Calculated properties

crystal  symmetry  system  functional  E_strained − E_unstrained [meV/atom]  longitudinal stress in uniaxial tension (+) or compression (−) [GPa]
In3GaAs2Sb2  R3m  -1% uniaxial strain along [11-20]  PET-OMat-S (machine-learned potential)  0.622  -0.614